Calculated properties

Q: What does r²SCAN+rVV10 give for LaKP2Se6 (P2_1/c)?
A: The crystallographic density D_x is 4.38 g/cm^3, the formation energy with respect to competing phases is -44 meV per atom and the cohesive energy is 3.86 eV/atom.

Q: What does r²SCAN+U+rVV10 give for beta-V2O5?
A: The crystallographic density D_x is 3.87 g/cm^3 and the formation energy with respect to competing phases is 9 meV per atom.
Experimentally, V2O5 (Pmmn) has a density of 3.36 g/cm³ (293 K).

Task: estimate the DFT-PBEsol result for Re2MoTi (Fm-3m).
Answer: crystallographic density D_x 14.48 g/cm^3, formation energy with respect to competing phases -19 meV per atom and DOS at the Fermi level 0.38 per eV per atom

Task: estimate the DFT (r2SCAN) result for In2AuLa3Se8 (I-42d).
Answer: crystallographic density D_x 6.19 g/cm^3, formation energy with respect to competing phases 66 meV per atom and cohesive energy 4.33 eV/atom

Q: What does DFT (r2SCAN) give for GaPdNa6K2 (P4/nmm) (non-spin-polarized)?
A: The crystallographic density D_x is 1.66 g/cm^3, the cohesive energy is 1.61 eV/atom and the DOS at the Fermi level is 0.44 per eV per atom.

Q: What does DFT (r2SCAN) give for BiYTeO6 (P2_12_12_1)?
A: The crystallographic density D_x is 6.80 g/cm^3, the formation energy with respect to competing phases is -5 meV per atom and the cohesive energy is 4.89 eV/atom.

Q: What does r²SCAN+rVV10 give for (B3P4H16)(BF4) (P21/m)?
A: The crystallographic density D_x is 1.48 g/cm^3, the formation energy with respect to competing phases is 3 meV per atom and the cohesive energy is 3.56 eV/atom.

Task: estimate the r²SCAN+rVV10 result for Bi4Ti (P4/mcc).
Answer: crystallographic density D_x 9.99 g/cm^3, formation energy with respect to competing phases 70 meV per atom, cohesive energy 3.05 eV/atom and DOS at the Fermi level 0.67 per eV per atom

Q: What does DFT (r2SCAN) give for GaZn2CuTe4 (I-42m)?
A: The crystallographic density D_x is 5.76 g/cm^3, the formation energy with respect to competing phases is 5 meV per atom and the cohesive energy is 2.79 eV/atom.

Task: estimate the DFT (r2SCAN) result for alpha-AlLiO2.
Answer: crystallographic density D_x 3.42 g/cm^3, formation energy with respect to competing phases -82 meV per atom and cohesive energy 5.68 eV/atom
Experiment gives it a density of 3.401 g/cm³ (α).

Q: What does DFT (r2SCAN) give for ZnSi2C2 (R-3m)?
A: The crystallographic density D_x is 3.87 g/cm^3, the formation energy with respect to competing phases is 318 meV per atom, the cohesive energy is 5.13 eV/atom and the DOS at the Fermi level is 0.10 per eV per atom.

Task: estimate the DFT (r2SCAN) result for VCuLi2Se2S2 (Cmm2).
Answer: crystallographic density D_x 3.18 g/cm^3, formation energy with respect to competing phases 47 meV per atom and cohesive energy 3.82 eV/atom